Computed values

orthorhombic ordered Zr₀.₂₅Ti₀.₇₅B (Pmm2, no. 25)
functional: DFT-PBEsol
heat of formation: -0.82 eV/atom

rhombohedral GaAl₆P₆As (R3m, no. 160)
functional: DFT-PBEsol
heat of formation: -0.53 eV/atom

orthorhombic perovskite strontium zirconate (Pnma, no. 62)
functional: HSE06+BSE
lowest direct exciton binding energy: 0.633 eV
BSE refractive index at 589 nm: 2.101

W2IrPt (P4/mmm)
functional: DFT-r2SCAN
heat of formation: -0.25 eV/atom

InSnSb2 (R-3m)
functional: OFR2
volume: 27.8 Å^3/atom

tetragonal La₃AgN₃ (P4/mmm, no. 123)
functional: PET-OMat-S (machine-learned potential)
minimum optical phonon frequency ω_min at the Γ point (imaginary modes negative): 80.64 cm^-1

orthorhombic Si₇C (Pmm2, no. 25), +1.2% axial strain in the [010] direction
functional: Tersoff (force field)
volume: 17.1 Å^3/atom

orthorhombic LaYO3 (Pnma), at 9 GPa
functional: DFT-PBEsol
remark: without LO-TO splitting
ω_max(Γ): 648 cm^-1

monoclinic K₂PbBr₄ (C2/m, no. 12)
functional: r2SCANh
theoretical energy band gap: 3.88 eV

orthorhombic TaNbCN (Pmm2, no. 25)
functional: PET-OMat-S (machine-learned potential)
bulk modulus B0: 300 GPa

GaPbO3 (P-31m), on the lattice of AlPbO3
functional: DFT-PBEsol
minimum optical phonon frequency ω_min at the Γ point (imaginary modes negative): 53.79 cm^-1

orthorhombic Sc₂Zr₂SiGe₃As₄ (Fmm2, no. 42)
functional: PET-MAD-S 1.6 (machine-learned potential)
bulk modulus B0: 87 GPa

fluorite-type magnesium fluoride
functional: RPA@r2SCAN
energy relative to the rutile phase: 152.8 meV per atom

orthorhombic LaTaN₂O (Pmc2₁, no. 26)
functional: MACE-MPA-0 (machine-learned potential)
heat of formation: -2.09 eV/atom

Ca2NiPtGa (Imm2), at 3 GPa
functional: DFT-PBEsol
volume: 19.0 Å^3/atom

LaScIn2O6 (R-3), +1.6% uniaxial strain along [11-20]
functional: DFT (LDA)
theoretical direct band gap: 2.748 eV

monoclinic In₃AlPNSb₂ (Pm, no. 6)
functional: HSE12s
volume: 24.7 Å^3/atom

triclinic NaGaGeSeS₃ (P1, no. 1)
functional: DFT-PBEsol
theoretical direct band gap: 2.478 eV

tetragonal Cu₄Al₃GaGe₄ (I4mm, no. 107)
functional: AM05
volume: 15.5 Å^3/atom

tetragonal ordered Sc₀.₅Al₀.₅N (P4̄m2, no. 115), (001) biaxial strain, ε = +2%
functional: WC
E_strain: 4.649 meV per atom
average in-plane stress (σxx + σyy)/2 (tensile > 0): 2.833 GPa

rhombohedral AlBAs₂ (R3m, no. 160), at 15 gigapascals
functional: PBE0
theoretical direct band gap: 2.389 eV

BaPtInSn2 (Imm2), -0.8% biaxial strain in the (001) plane
functional: DFT-HSE06
theoretical energy band gap: 0.00 eV

triclinic Cu₂PbGe₃As₆ (P1, no. 1)
functional: BEEF-vdW
theoretical energy band gap: 0.00 eV

monoclinic ZnSeF (C2, no. 5)
functional: MACE-MPA-0+D3(BJ) (machine-learned potential)
minimum optical phonon frequency ω_min at the Γ point (imaginary modes negative): 78.68 cm^-1